Calculated properties

1. niobium selenide (Nb5Se2) (I4/mmm): r2SCAN+rVV10 E_exf (no vdW term) 8.1 meV/Å²
2. claudetite (As2O3) (P21/c): r2SCAN+rVV10 E_exf (no vdW term) 5.3 meV/Å²
3. Nb3Te4Se2 (C2/m): r2SCAN+rVV10 E_exf (no vdW term) 9 meV/Å²